[r2SCAN + one-dimensional multiphonon theory with HSE06 coupling] β-Si3N4 (space group P63/m), S on N's site, on the N site with 3 Si neighbours at a mean 1.73 Å, net spin 1 μB at charge 0 and 0 μB at charge -1 (remark: one charge is never the lowest (negative U); such values missed their lab check badly, and real capture can be far faster): σn(T = 300 K) for direct multiphonon capture of an electron at a defect of charge 0 = 5e-16 cm²
[HSE06 + one-dimensional multiphonon theory] 4H-silicon carbide, Ir substituting for Si (Ir_{Si}), h configuration on the Si sublattice, M(q = +1) = 0 μ_B, M(q = 0) = 1 μ_B (remark: from an extrapolated curve; other routes probably dominate; such values missed their lab check badly, and real capture can be far faster): σn(T = 300 K) for direct multiphonon capture of an electron at a defect of charge +1 = 7.6e-19 cm², σn(T = 150 K) for direct multiphonon capture of an electron at a defect of charge +1 = 8.8e-19 cm², σn(T = 450 K) for direct multiphonon capture of an electron at a defect of charge +1 = 1.2e-18 cm², electron capture coefficient Cn at 300 K by direct multiphonon capture, initial charge state +1 = 1.5e-11 cm³/s, thermal activation energy of σn near 300 K, electron capture at q = +1 = 0.01 eV
[HISS + one-dimensional multiphonon theory with HSE06 coupling] monoclinic hafnia (space group P2₁/c), P substituting for O (P_{O}), 4-coordinate O site, mean O–Hf bond length 2.20 Å, spin-only moments 0 μB (charge +3) and 1 μB (charge +2), charge +2 in a higher-lying local minimum (remark: it has rearranged away from the named sites; one charge is never the lowest (negative U); from an extrapolated curve; near or past the s-wave limit, so it only shows fast capture; such values missed their lab check badly, and real capture can be far faster): σn(T = 300 K) for direct multiphonon capture of an electron at a defect of charge +3 = 2.3e-13 cm²
[HISS + one-dimensional multiphonon theory with HSE06 coupling] wurtzite gallium nitride, Ir substituting for Ga (Ir_{Ga}), μ_tot(q = +2) = 0 μB, μ_tot(q = +1) = 1 μB (remark: such values missed their lab check badly, and real capture can be far faster): direct nonradiative multiphonon hole capture cross section at T = 300 K, initial charge state +1 = 8.7e-20 cm²